Compound & Symmetry & System & Method & Remark & Result & measured \\
\hline
ZnBi$_{2}$F$_{12}$ & - & point defect V$_{Bi}^{0}$ in a sheet, 30-atom cell & LDA & - & net magnetic moment of the simulation cell (spin only) 0.999 μB; maximum site-projected spin moment 0.414 μB & - \\
CeNiAl$_{3}$Si & Cm & - & LDA & doubtful: it includes the strain energy of another functional's geometry & formation energy from the elements -0.54 eV atom⁻¹ & - \\
Ag$_{2}$TeI$_{4}$ & I4/m & (100) facet, 16.0 Å film & HSE06 & - & calculated energy band gap 1.99 eV & - \\
delafossite YCuO2 & R-3m & (10-10) surface, 7.1 Å film & LDA & - & calculated energy band gap 0.00 eV & bulk YCuO2 (phase not stated): optical gap 3.5 eV \\
ordered Sc$_{0.375}$In$_{0.125}$Al$_{0.5}$N & Pm & point defect V$_{N}^{0}$ (site 2 of 8), 48-atom cell & LDA & - & calculated widest gap in the density of states around E$_{F}$ 1.278 eV; calculated energy gap between occupied and unoccupied states 0.000 eV & - \\
A15 W3Si & Pm-3n & neutral H interstitial, 32-atom cell, Si-rich & PET-OMat-S (machine-learned potential) & - & formation energy E$_{f}$ 1.11 eV & - \\
CaTaIr & P4/nmm & (101) surface, 7.5 Å film & optPBE-vdW & doubtful: it includes the strain energy of another functional's geometry & surface energy γ 1.59 J m-2 & - \\
C40 chromium disilicide & - & point defect Te$_{Cr}$, 16.7% Te & PBEsol+DMFT & - & maximum PM-phase persistent d-shell moment 0.230 μB; maximum short-time (τ = 0) d-shell moment 1.891 μB & - \\
PtNiAl$_{3}$ & P3m1 & point defect V$_{Al}^{0}$ (site 6 of 9), 45-atom cell & rev-vdW-DF2 & - & density of states N(E) averaged over approximately E$_{F}$ ± 0.4 eV 0.288 states/eV per atom & - \\
A15 V$_{3}$Ir & Pm$\bar{3}$n & point defect Pt$_{Ir}$, 1 in 8 & r2SCAN & - & density of states N(E) averaged over approximately E$_{F}$ ± 0.4 eV 0.768 states/eV per atom & - \\
Ba3SrO4 & Cmmm & - & HSE06 & - & Debye temperature from elastic constants 324.6 K & - \\
Sr$_{2}$Pd$_{2}$Ga & C2/c & (100) facet, 9.8 Å film & r2SCAN & - & density of states N(E) averaged over approximately E$_{F}$ ± 0.2 eV 0.496 states/eV per atom & - \\